Simulation summary

compound & symmetry & functional & density of electronic states g(E) within roughly 0.4 eV on either side of the Fermi level [states/eV per atom] & spin polarization ratio near the Fermi energy [%] & largest local spin magnetic moment μ_spin [μB] \\
\hline
trigonal Co₆NiPd & P3m1 & optB88-vdW & 1.078 & -60.02 & 1.741 \\